{"formula": "clean W(110)", "case": "reaction C4H11OSi* → CH3* + C3H8OSi* at a full inhibitor layer of methoxytrimethylsilane (bound by SiMe3(OMe) → SiC4H11O* + ½ H2; 2.7 per nm²), cell footprint 1.48 nm²", "xc": "transition-state theory on optB88-vdW//r2SCAN+rVV10", "remark": "r2SCAN+rVV10 missed its lab check on layers' densities and losses; other bonds change too; some of the layer's molecules broke further as it was packed", "Arrhenius activation energy of the forward reaction (250 °C) [eV]": 1.04, "log10 of the rate constant of the forward reaction in s⁻¹ (250 °C)": 3.1, "log10 of the forward rate per site in s⁻¹, ignoring the reverse reaction (250 °C)": 3.1}
{"formula": "Mg-doped polar orthorhombic ZrO₂ (Pca2₁) with Mg on 9.38% of cation sites and charge-compensating vacancies on 4.69% of O sites", "case": "zero external stress, one Zr₂₉Mg₃O₆₁ SQS supercell, one domain, index 1 for the long axis and 3 for the polar axis, pointing along P relative to fluorite", "xc": "DFT-r2SCAN", "remark": "not checked against measurements; a more distorted form of the stress-free polar phase is lower", "elastic constant C11 [GPa]": 298, "elastic constant C22 [GPa]": 364, "elastic constant C33 [GPa]": 356, "elastic constant C23 [GPa]": 119, "elastic constant C13 [GPa]": 85, "elastic constant C12 [GPa]": 117}
{"formula": "wurtzite AlN co-doped with Mg (8.33% of cation sites) and Hf (8.33% of cation sites)", "case": "(0001) film, equibiaxial strain -1%, one SQS realization, cell contents Al₄₀Mg₄Hf₄N₄₈", "xc": "DFT-PBEsol", "remark": "the same calculation in r2SCAN+rVV10 missed its lab check", "optical permittivity perpendicular to c": 4.87, "optical permittivity along c": 5.18}
{"formula": "the gas-phase reaction WCl5 + Si(OH)(OSiH3)3 → W(OSi(OSiH3)3)Cl4 + HCl", "case": "second reactant: a molecular model of a lone silanol; surface modeled: silica", "xc": "r2SCAN-D4//ωB97X-D3(BJ)", "remark": "not checked against measurements; strong spin-orbit coupling is left out", "reaction enthalpy at 298 K [kJ/mol]": -43.5}
{"formula": "isolated slab with 8 metal-atom layers built from bulk P21/c HfO₂ in the (001) orientation", "case": "no adsorbates", "xc": "r2SCAN+rVV10", "remark": "not checked against measurements; the k-mesh can miss a band edge", "electron affinity (from the bulk band edge, mean of both faces) [eV]": 3.20}
{"formula": "Si₂N₂O (disilicon dinitride oxide)", "sg": "Cmc2₁", "case": "silicon vacancy (VSi), charge -3, spin 1/2, about C1 symmetry, nucleus: Si with 1 O at 1.63 Å and 3 N at 1.65 to 1.74 Å, 1.65 Å from the atom with the most spin", "xc": "PBEsol on HSE06 geometries", "net spin on the atom (in its Voronoi cell) [electrons]": 0.008}
{"formula": "two-atom system of uncharged C and I in free space", "case": "screened-to-unscreened ratio of the internuclear potential, for the lowest state found", "xc": "scalar-relativistic r2SCAN", "remark": "not checked against measurements; the basis may hold a barely bound electron too tightly", "screening function (0.15 Å apart)": 0.341}
{"formula": "gas-phase dissociative ionization e⁻ + AlMe(hfac) → Al(hfac)⁺ + CH3 + 2 e⁻", "case": "hfac: hexafluoroacetylacetonato", "xc": "B2GP-PLYP-D3(BJ)//ωB97X-D3(BJ)", "remark": "not checked against measurements", "thermochemical threshold energy at 0 K [eV]": 10.66}
{"formula": "gaseous Si2H4", "case": "name: disilene", "xc": "ωB97M-V//ωB97X-D3(BJ)", "vertical ionization energy [eV]": 7.96, "adiabatic ionization energy [eV]": 7.83, "adiabatic electron affinity [eV]": 1.19}
{"formula": "amorphous In-Ga oxide (In:Ga = 1:1)", "case": "O atom (bonded to 2 In and 2 Ga; 3.58 Å from the defect) at an O vacancy holding two H (charge +2; as one H on metal and a hydroxyl; the missing O was bonded to 1 In and 2 Ga; nearest metals In at 2.0 Å, Ga at 2.2 Å, Ga at 2.2 Å, Ga at 3.2 Å and In at 3.3 Å)", "xc": "LAK on r2SCAN geometries", "remark": "such values missed their lab check; a learned potential made the glass; the structure isn't a minimum in HSE06", "quadrupole coupling C_Q of ¹⁷O [MHz]": 3.84}
{"formula": "substitutional defect Re_W in an unsupported 2H-WSe₂ sheet one monolayer thick", "xc": "rev-vdW-DF2", "remark": "not checked against measurements", "formation energy when neutral (from hcp Re and bcc W) [eV]": 1.57}
{"formula": "gaseous RuI4", "case": "name: ruthenium tetraiodide", "xc": "B2GP-PLYP-D3(BJ)//ωB97X-D3(BJ)", "remark": "not checked against measurements; a ground state's spin is unsure", "adiabatic electron affinity [eV]": 3.02}
{"formula": "bare Ir(111)", "case": "C atom (in C6H18HfN3; bonded to 3 H and N; C-N 1.47 Å; one of 5 alike) of the adsorbed product of the step Hf(NMe2)4 → Hf(NMe2)3* + NMe2*, coverage 0.98 per nm²", "xc": "r2SCAN ΔSCF on r2SCAN+rVV10 geometries", "remark": "its lab check passed, but had no case like this; the product may have lower forms", "core-level C 1s binding energy (from the Fermi level, calibrated to one measured line) [eV]": 285.30}
{"formula": "bare rutile TiO2(110)", "case": "ordered monolayer of the thiol C4H10S (R-SH → RS* + H*, R = butyl, H* on a surface anion), molecular coverage 2.61 nm⁻², 1 per periodic cell", "xc": "optB88-vdW on rev-vdW-DF2 geometries", "remark": "not checked against measurements; sensitive to the slab's thickness", "reaction energy per molecule (from the uncoated surface and the gas, negative if favourable) [eV]": -1.30}
{"formula": "cleavage of the Si-N bond in Si(NH₂)₂(OH)-NHSiH₃ (Si3N4 cluster model) by aqueous F⁻ in the presence of NH₄⁺", "case": "3 additional explicit water molecules, 1 M preassociated etchant, associative pathway", "xc": "r2SCAN-D4/SMD//B3LYP-D4", "remark": "this method missed its lab check; the change with temperature is unreliable; probably overstates the barrier, as another protonated group would leave first; ωB97M-V's Si-N barriers are far below those from measured etch rates", "log10 of the Eyring rate per bond in s⁻¹ (80 °C, 1 mol/L of preassociated etchant)": 5.5}
{"formula": "clean Mo(110)", "case": "C atom (in C4H10AlO; bonded to 3 H and C; 3.7 Å above the adsorbate-free surface's top heavy atom) of reacted AlMe2(OiPr) (split into C4H10AlO (on Mo) and CH3 (on Mo)), surface coverage 0.89 nm⁻²", "xc": "r2SCAN ΔSCF on r2SCAN+rVV10 geometries", "remark": "not checked against measurements; other products may be lower", "core-level C 1s binding-energy shift (relative to C bonded to 3 H and C in gaseous AlMe2(OiPr), after adding the adsorbate-free surface's work function) [eV]": -0.45, "initial-state part of the C 1s shift (relative to C bonded to 3 H and C in gaseous AlMe2(OiPr), after adding the adsorbate-free surface's work function) [eV]": 1.53, "final-state (screening) part of the C 1s shift (relative to C bonded to 3 H and C in gaseous AlMe2(OiPr), after adding the adsorbate-free surface's work function) [eV]": -1.98}
{"formula": "NaCl-type GaN with 8.33% Zn and 8.33% Ti substitution on the cation sublattice", "case": "relaxed lattice parameters and positions (zero stress), one Ga₄₀Zn₄Ti₄N₄₈ SQS, no configurational averaging", "xc": "DFT-r2SCAN", "remark": "not checked against measurements", "lattice constant a [Å]": 4.234}
{"formula": "Si (elemental silicon)", "case": "tantalum interstitial defect (Taᵢ)", "xc": "r2SCAN with HSE06 band edges", "remark": "a lower state may be missing", "highest stable charge [e]": 2, "lowest stable charge [e]": -1}
{"formula": "Al substitution for Si at the (131) TB of C54 TiSi₂", "case": "substituting on the most compressed Si site, one solute atom per 0.73 nm², with a the shortest axis and c the longest", "xc": "DFT-r2SCAN", "remark": "not checked against measurements", "segregation energy from a substitutional site in bulk TiSi2 (negative if bound) [eV]": -0.04}
{"formula": "RuAl", "sg": "Pm-3m", "case": "step along [010] on the Al-ended (100) surface, unreconstructed, one layer high, from the vicinal (301) surface with terraces 8.9 Å wide, lowest-energy edge termination in PBEsol at midway chemical potentials, whose least coordinated atom is Al with 6 neighbours, with 0.5 more Al atoms per period than the crystal and its terraces would have", "xc": "LDA on rescaled PBEsol geometries", "remark": "such dipoles came out smaller than the few measured ones", "step dipole moment per period (positive if it lowers the work function) [D]": -0.429}
{"formula": "the aqueous cleavage of the Si-C bond of Si(OH)F2-CH2SiH3 (a cluster model of SiC or SiCO) by OH⁻", "case": "3 further explicit waters, etchant at 1 mol/L, associative path", "xc": "PBE0-D3(BJ)/SMD//B3LYP-D4", "remark": "this method missed its lab check", "Gibbs energy of the reactant complex relative to the separated reactants (25 °C) [kJ/mol]": -28.0, "Gibbs energy of the first transition state relative to the separated reactants (Si-O forms and 2 H transfers, 25 °C) [kJ/mol]": 31.0, "Gibbs energy of the intermediate relative to the separated reactants (adduct, 25 °C) [kJ/mol]": -29.4, "Gibbs energy of the second transition state relative to the separated reactants (Si-C breaks and H transfer, 25 °C) [kJ/mol]": 91.2, "Gibbs energy of the product complex relative to the separated reactants (25 °C) [kJ/mol]": -106.4}
{"formula": "the aqueous equilibrium [Cr(NH3)3(H2O)3]³⁺ + NH3 ⇌ [Cr(NH3)4(H2O)2]³⁺ + H2O", "xc": "LC-ωPBE-D3(BJ)/SMD//B3LYP-D4 with no outer waters", "remark": "the same calculation in ωB97M-V/SMD missed its lab check; the method's mean absolute error on like measurements is 8.8 log units", "log10 of the binding constant at 25 °C": 7.4}
{"formula": "model 2 of the a-SiO₂/a-InGaZnO₄ interface with a nearby oxygen vacancy", "case": "3.4 Å into the amorphous InGaZnO4 from interface 2, total charge +2, reaction: H in the O vacancy + H on a nearby anion → the vacancy + H2", "xc": "DFT-HSE06", "remark": "one path at one site in one model; more than one step, with one saddle converged; not checked against measurements", "forward barrier [eV]": 1.75}
{"formula": "amorphous oxide with a metal composition of In:Ga:Zn = 1:4:1", "case": "O atom (bonded to 2 Ga and 1 Zn; 3.15 Å from the defect) at an O vacancy holding two H (charge +2; as one H on metal and a hydroxyl; the missing O was bonded to 3 Ga; nearest metals Ga at 1.8 Å, Ga at 2.4 Å, Ga at 2.8 Å, Ga at 2.9 Å and Ga at 3.1 Å)", "xc": "LAK on r2SCAN geometries", "remark": "such values missed their lab check; a learned potential made the glass; the sign means little, as η is near 1", "quadrupole coupling C_Q of ¹⁷O [MHz]": 4.77}
{"formula": "hcp Ru(0001) / C2/m CuAl(010) junction", "case": "layers listed bottom to top, 11:1 commensurate supercell, up to 2.7% strain, close-packed directions misaligned by 5° between successive crystals", "xc": "r2SCAN + Landauer transport", "remark": "this method missed its lab check on sharp joins of pure metals; an idealized interface; a lower structure may exist", "specific resistance [fΩ m²]": 3.82, "mean electron reflection probability (incident from the lower Ru) [%]": 88.0, "mean electron reflection probability (incident from the upper CuAl) [%]": 67.6, "Landauer conductance per area [×10¹⁵ S/m²]": 0.2038}
{"formula": "amorphous SiO₂ bearing 4.1 OH groups per square nanometer", "case": "surface Si atom (bonded to 3 O, and to O of the adsorbate; 1.6 Å below the adsorbate-free surface's top heavy atom) beside reacted Hf(OEt)4 (split into C6H15HfO3 (on O) and C2H5O (on Si)), surface coverage 0.34 nm⁻²", "xc": "r2SCAN ΔSCF on r2SCAN+rVV10 geometries", "remark": "its lab check passed, but had no case like this; one small patch, and a learned potential made the glass; the surface is metastable, as it has a lower form; other products may be lower", "core-level Si 2p3/2 binding energy (from the vacuum level of the adsorbate-free surface, calibrated to one measured line) [eV]": 108.83, "core-level Si 2p3/2 binding-energy shift (relative to the substrate's own line) [eV]": -0.03, "initial-state part of the Si 2p3/2 shift (relative to the substrate's own line) [eV]": -0.04, "final-state (screening) part of the Si 2p3/2 shift (relative to the substrate's own line) [eV]": 0.01}
{"formula": "the gas-phase ion-pair formation e⁻ + AlHF → AlF⁺ + H⁻ + e⁻", "xc": "B2GP-PLYP-D3(BJ)//ωB97X-D3(BJ)", "remark": "not checked against measurements", "thermochemical threshold energy at 0 K [eV]": 10.43}
{"formula": "gaseous Sb(NMe2)3", "case": "name: tris(dimethylamido)antimony", "xc": "binary-encounter-Bethe (BEB) theory on Hartree-Fock orbitals with an ωB97M-V threshold", "remark": "not checked against measurements", "total electron-impact ionization cross section at 50 eV [Å²]": 26.0, "total electron-impact ionization cross section at 70 eV [Å²]": 27.5, "total electron-impact ionization cross section at 100 eV [Å²]": 26.7, "total electron-impact ionization cross section at 200 eV [Å²]": 21.1, "total electron-impact ionization cross section at 500 eV [Å²]": 12.3, "total electron-impact ionization cross section at 1000 eV [Å²]": 7.44}
{"formula": "HfF4(100)", "case": "top Hf atom (originally bonded to 6 F) carrying 2 H (the surface has 2 F fewer), 1.52 nm² cell", "xc": "r2SCAN+rVV10", "Bader charge of the Hf atom [e]": 2.68, "total Bader charge of the ligands [e]": -1.09, "outward displacement of the Hf atom [Å]": 0.01, "length of the Hf atom's shortest bond to the surface [Å]": 2.11, "number of the Hf atom's remaining bonds to the surface": 4}
{"formula": "a free-standing (101) film of 6 cation layers cut from tetragonal (P42/nmc) ZrO2", "case": "indexed on a 3.6 × 3.6 × 5.2 Å cell, 1×2 cell, bare, doped with 2 Y for Zr and 1 O vacancy per 91 Å² cell, dopants in the second cation layer", "xc": "one-shot HSE06 on r2SCAN+rVV10 orbitals and geometries", "remark": "not checked against measurements", "solution energy (taking up bixbyite Y2O3 and giving off monoclinic ZrO2) [eV per Y]": -0.591}
{"formula": "2H-molybdenum(IV) telluride", "sg": "P6₃/mmc", "case": "tellurium-site chlorine (ClTe), using elemental reference phases for the atomic chemical potentials", "xc": "r2SCAN+rVV10 with HSE06 band edges", "remark": "not checked against measurements", "formation energy with Fermi level in mid gap [eV]": -0.35, "most stable charge with Fermi level in mid gap [e]": 1}
{"formula": "cubic BAs", "sg": "F-43m", "case": "Mo on B's site, charge +1, 2 unpaired electrons", "xc": "DFT-r2SCAN", "on-site force constant of Mo (in any direction) [eV/Å²]": 20.6}